First-principles data

Compound  Theory  Remark  Step-descent barrier by hopping, from the upper step edge [eV]  Push-out barrier for step descent, from the upper edge [eV]
single Ni adatom at a square-microfacet (A-type) step on the Hf(0001) surface  RPBE  the same calculation in r2SCAN+rVV10 missed its lab check on barriers; the slab's magnetism may be an artefact  1.156  0.875